Crystal  Symmetry  Functional  Remark  Energy relative to the composition-weighted average of Zr2CrMn3 and Zr2CrFe3 in their R-3m forms [meV/atom]  Polycrystalline Poisson's ratio ν (Hill average)  Speed of sound (longitudinal, polycrystalline) [km/s]  S-wave velocity of the polycrystalline material [km/s]  Elastic-constant Debye temperature T_D [K]
monoclinic FeMn2CrZr2  C2/m, no. 12  GGA-PBEsol  doubtful  -4.528  0.338  5.795  2.869  397.5